{"formula": "parallel-aligned GaSe homobilayer with AbbA-BccB stacking order", "case": "anions in capital letters, lowest plane first, gate-doped equally from both sides, carrier distribution at 300 K, atoms not allowed to move, steps give the vacuum over the slab relative to that under it, both extrapolated to the plane equidistant from the topmost and bottommost atoms", "xc": "r²SCAN+rVV10", "remark": "this method missed its lab check", "potential step at a hole density of 3×10¹³ cm⁻² [mV]": -11.2, "potential step at a hole density of 1×10¹³ cm⁻² [mV]": -14.9, "potential step at a hole density of 0.3×10¹³ cm⁻² [mV]": -16.8, "electrostatic potential step without doping [mV]": -17.7, "ΔV at ne = 0.3×10¹³ cm⁻² [mV]": -14.3, "ΔV at ne = 1×10¹³ cm⁻² [mV]": -7.4}
{"formula": "the reaction Si2Cl6* → SiCl2SiCl3* + Cl* on Si-terminated hexagonal MoSi2(10-11)", "xc": "RPBE//rev-vdW-DF2", "remark": "the reactant is unbound in this method, so this means little", "activation energy (Ea) relative to the adsorbed reactant state [eV]": 1.17}